gas-phase addition of NH3 to WOCl4 to form W(NH2)(OH)Cl4
functional: transition-state theory with Eckart tunneling on PW6B95-D3(BJ)//ωB97X-D3(BJ)
remark: not checked against measurements; may be far slower at low pressure
log10 of the rate constant in cm³ molecule⁻¹ s⁻¹ (100 °C, high-pressure limit): -30.6
log10 of the rate constant in cm³ molecule⁻¹ s⁻¹ (200 °C, high-pressure limit): -27.0
log10 of the rate constant in cm³ molecule⁻¹ s⁻¹ (300 °C, high-pressure limit): -24.5
log10 of the rate constant in cm³ molecule⁻¹ s⁻¹ (400 °C, high-pressure limit): -22.8

wurtzite gallium nitride in P6_3mc, complex of a substitutional Si impurity at the Ga site and a Ga vacancy defect (SiGa–VGa), charge -1, spin 1/2, about C1 symmetry, nucleus: Ga with 4 N at 1.94 to 1.96 Å, 4.74 Å from the atom with the most spin
functional: HSE06
quadrupole coupling eQVzz/h of ⁶⁹Ga: 3.01 MHz
field-gradient asymmetry η: 0.82
net spin on the atom (in its Voronoi cell): 0.003 electrons
net s spin on the atom (in its PAW sphere): 0.001 electrons
net p spin on the atom (in its PAW sphere): 0.002 electrons
net d spin on the atom (in its PAW sphere): 0.001 electrons